Simulation summary

La₅As₄Bi (I4/mmm, No. 139), neutral V_{La} (next to 5 As and 1 Bi), 30-atom supercell
functional: DFT-PBEsol
electronic DOS in a window of about ±0.4 eV centered on the Fermi energy: 0.258 states/eV per atom

MgHgZnS₃ (Imm2, No. 44)
functional: GLLB-SC
calculated lowest direct bandgap: 2.479 eV

ordered CdS₀.₂Se₀.₂Te₀.₆ (R3m, No. 160)
functional: Stillinger-Weber (force field)
compression modulus: 48 GPa

ordered MgGa₀.₅Al₁.₅O₄ (R3m, No. 160)
functional: DFT-PBEsol
volume: 10 Å³/atom